Compound  Symmetry  Functional  Result
TiW2  Fmmm  r2SCAN  ρλ along the worst axis 9.15 ×10⁻¹⁶ Ω m²
Sc$_3$HfGeSi$_7$  Pmm2, #25  r2SCAN  ρλ along the worst axis 45.1 ×10⁻¹⁶ Ω m²
Th$_4$PdPt$_3$  Pmm2, #25  r2SCAN  ρλ along the worst axis 19.4 ×10⁻¹⁶ Ω m²
Y3Cu2Si3  Cmcm  r2SCAN  ρλ along the worst axis 38.1 ×10⁻¹⁶ Ω m²
La2Ir5Ge4  Fmmm  r2SCAN  ρλ along the worst axis 36.1 ×10⁻¹⁶ Ω m²
LaMg$_8$Al$_4$  I4/mmm, #139  r2SCAN  ρλ along the worst axis 21.5 ×10⁻¹⁶ Ω m²
Y6P5  C2/m  r2SCAN  ρλ along the worst axis 44.6 ×10⁻¹⁶ Ω m²
Mg$_2$In$_8$Bi  P4/mmm, #123  r2SCAN  ρλ along the worst axis 13.0 ×10⁻¹⁶ Ω m²
Pd$_4$Au$_3$  Immm, #71  r2SCAN  ρλ along the worst axis 14.0 ×10⁻¹⁶ Ω m²
La$_8$RhAu$_5$  I-4, #82  r2SCAN  ρλ along the worst axis 32.8 ×10⁻¹⁶ Ω m²
Ti$_2$Cr$_3$Fe  R-3m, #166  r2SCAN  ρλ along the worst axis 16.0 ×10⁻¹⁶ Ω m²; transport spin polarization 11 %
Ag$_2$Zn$_3$Al$_4$  P3m1, #156  r2SCAN  ρλ along the worst axis 15.3 ×10⁻¹⁶ Ω m²